Calculated properties

## MoReBe4 (No. 216)
linear response in PBEsol results
electron-phonon coupling constant: 0.20

## elpasolite Cs2LiYBr6
DD-r²SCANH with spin-orbit coupling results
DD-r2SCANH minimum direct gap minus fundamental gap: 0.00 eV

## Pt2HfAl (No. 194)
DFT (r2SCAN) results
magnetization M: 0.0 μ_B/atom

## grossite (CaAl4O7)
hybrid DFT (HSE06) results
calculated minimum vertical gap between the valence and conduction bands: 5.87 eV

## diaspore (AlO(OH))
hybrid DFT (HSE06) results
calculated minimum vertical gap between the valence and conduction bands: 7.68 eV

## Rh3PbB2 (No. 191)
r²SCAN+rVV10, from the Fermi surface results
mean plasma frequency: 3.83 eV

## PbTeI6 (No. 146)
HSE06 with spin-orbit coupling results
direct–fundamental bandgap difference ΔE_g in HSE06 with SOC: 0.10 eV
valley splitting energy at the top of the valence band with the HSE06 hybrid functional: 119 meV

## ordered Na0.5Li0.5AsSe2 (No. 7)
r²SCAN+rVV10 results
density ρ: 4.31 g/cm3
energy above the lowest-energy combination of other phases: 5 meV per atom
cohesive energy (E_coh): 3.10 eV per atom

## AlGe2Se (No. 164)
optB86b-vdW results
atomic volume: 24 Å³/atom

## layered hexagonal MgMoN2
DFT (r2SCAN) results
calculated minimum vertical gap between the valence and conduction bands: 1.79 eV

## purple plague (AuAl2) (Fm-3m)
DFT (r2SCAN) results
633 nm reflectivity: 78 %
variation of reflectance R with polarisation at 633 nm: 0 points
E_p,mid/E_p,max of the three principal plasma energies: 1

## BeCN2 (No. 119)
DFT (r2SCAN) results
formation enthalpy: -0.5 eV per atom